DFT results

| Compound | Space group | Method | Result |
|---|---|---|---|
| Ba2CeTaO6 | Fm-3m | r2SCAN | largest atomic moment 0.91 μB; magnetisation 0.07 T; lead of parallel spins over the best other order 0.0 meV per magnetic atom |
| Be11SiB2C4 | P-4m2 | diffusion Monte Carlo on cohesion (with LDA's fixed nodes) | cohesive energy by diffusion Monte Carlo 4.81 eV per atom |
| Nd2MgSiO6 | P2_1/c | PBE | density 6.53 g/cm³; energy above competing phases 69 meV/atom |
| silver bismuth tetraiodide | P2/m | DD-RSH-CAM with spin-orbit coupling | calculated excess of the least direct gap over the band gap by DD-RSH-CAM 0.03 eV |